Calculated properties

AlF(ads) on Mo(110)
functional: detailed balance with unit sticking on optB88-vdW//rev-vdW-DF2
remark: the same calculation in rev-vdW-DF2 missed its lab check on binding energies
log10 of the desorption rate constant in s⁻¹ at 200 °C: -10.3
log10 of the desorption rate constant in s⁻¹ at 300 °C: -5.8
log10 of the desorption rate constant in s⁻¹ at 400 °C: -2.7